{"formula": "ZnGe₅As₂", "sg": "#115", "xc": "r²SCAN+rVV10", "crystal density [g/cm^3]": 5.34, "formation energy ΔEcp relative to the most competing phases [meV/atom]": 19, "cohesive energy Ec [eV per atom]": 3.60}